{"compound": "Pt2Co3Cu3", "space_group": "C222", "method": "GGA-PBEsol", "V/N [Å³ per atom]": 12.1}
{"compound": "MgCd2O3", "space_group": "Cmc2_1", "system": "(100)-oriented surface, 15.8 Å film", "method": "r2SCAN meta-GGA", "ionization potential (IP) [eV]": 6.00}